orthorhombic LaZn4(100) surface [Cmcm], 12.5 Å thick film by r2SCAN+SOC => work function φ 3.75 eV
1T-HfTe2, Gd substituting for Hf, sublattice concentration 1/9 by rVV10 => lattice parameter along the a axis 4.058 Å, unit-cell edge length c 6.724 Å, mean distance between the dopant and its 6 nearest neighbours 3.058 Å, relative change in volume per atom 1.826 %